DFT results

N(Si)2 dangling-bond defect near the interfaces of Si3N4 with the polar faces of Al0.25Ga0.75N, 3.3 Å into the amorphous Si3N4 from interface 2, the N face, (000-1), of Al0.25Ga0.75N against Si3N4, total charge +1, reaction: N-H + H on an anion → bare N + H2 by DFT-HSE06 (remark: one path at one site in one model; the bonds that change differ from those named; an end point may not be fully relaxed; not checked against measurements) → energy of the initial state relative to the neutral dangling bond alone, H2 in the gas and a hole at the valence edge of Al0.25Ga0.75N -5.63 eV
unsaturated bond on a Ga atom bonded to three N atoms, close to the interface of Al2O3 on Al0.25Ga0.75N(0001), 0.9 Å into the Al0.25Ga0.75N from interface 1, the Ga face, (0001), of Al0.25Ga0.75N against Al2O3, total charge +1, reaction: Ga-H + H on an anion → bare Ga + H2 by DFT-r2SCAN (remark: one path at one site in one model; not checked against measurements) → energy of the initial state relative to the neutral dangling bond alone, H2 in the gas and a hole at the valence edge of Al0.25Ga0.75N -1.94 eV, energy of the transition state relative to the neutral dangling bond alone, H2 in the gas and a hole at the valence edge of Al0.25Ga0.75N -1.87 eV, energy of the final state relative to the neutral dangling bond alone, H2 in the gas and a hole at the valence edge of Al0.25Ga0.75N -2.07 eV
Ga dangling bond back-bonded to three N atoms near the interface of SiO2 on the polar faces of Al0.25Ga0.75N, 0.6 Å into the Al0.25Ga0.75N from interface 1, the metal face, (0001), of Al0.25Ga0.75N against SiO2, total charge +1, reaction: Ga-H + H on an anion → bare Ga + H2 by DFT-r2SCAN (remark: one path at one site in one model; the reactants have a lower arrangement; not checked against measurements) → energy of the initial state relative to the neutral dangling bond alone, H2 in the gas and a hole at the valence edge of Al0.25Ga0.75N -2.67 eV